According to RPBE on r²SCAN+rVV10 geometries, a shorted capacitor of wurtzite AlN (0001) between Pt(111) electrodes (8 cation planes thick, fcc Pt strained to fit the film, abrupt single-domain model, with 1/3 N removed and 1/3 O added for each outermost cation at its top interface, polarized toward the top interface) (remark: the same calculation in HSE06 missed its lab check; an electrode reconstructed) has an electron barrier height for polarization directed away from the interface of 3.04 eV, an electron barrier height for polarization directed toward the interface of 2.29 eV, an EF − EV at the interface that the polarisation points away from of 1.28 eV and a hole barrier height for polarization directed toward the interface of 2.02 eV.